DFT results

Formula	Space group	Theory	Result
Ta$_{2}$Li$_{2}$O$_{3}$F$_{6}$	P3$_{1}$21	r²SCAN	effective mass of electrons 2.40 m_0
VSc$_{2}$MnO$_{6}$	P1	r2SCAN+U	⟨V$_{Bader}$⟩(Mn) 9.9 Å3; ⟨V$_{Bader}$⟩(Sc) 8.5 Å3; ⟨V$_{Bader}$⟩(V) 7.1 Å3; ⟨V$_{Bader}$⟩(O) 12.9 Å3
tetragonal spinel Rh$_{2}$CuO$_{4}$	-	r²SCAN	Pugh ratio (K/G) 3.68; longitudinal wave velocity 5.74 km s⁻¹; sound velocity v$_{T}$ (shear mode) 2.56 km s⁻¹; average elastic wave velocity v$_{m}$ 2.89 km s⁻¹; Θ$_{D}$ 388 K; amorphous limit of the lattice thermal conductivity 1.2 W/mK
BiTlSeCl$_{2}$	Cmcm	r2SCAN+rVV10	effective electron mass in the a direction 0.099 m_0; effective electron mass in the c direction 0.12 m_0; effective mass of electrons along the crystallographic b axis 2.2 m_0